LDA gives Sn4C3Ge (P-43m, cubic) an E_form of 0.82 eV atom⁻¹.